formula  case  theory  remark  log10[k(250 °C)/s⁻¹] for the adsorbed precursor state reacting
hydroxylated m-HfO₂(1̄11) (2.3 terminal OH/nm², 2.3 bridging OH/nm²)  reaction O-H* + Ru(dmbd)(CO)3 → O-Ru(CO)3(dmbd·H)* (Ru(dmbd)(CO)3 = tricarbonyl(2,3-dimethylbutadiene)ruthenium), 1.31 nm² surface unit cell, gas-phase pressure of 10 Pa  transition-state theory on optB88-vdW//r²SCAN+rVV10  r2SCAN+rVV10 missed its lab check on sticking probabilities; a lower path may exist; with estimated vibrations  -4.5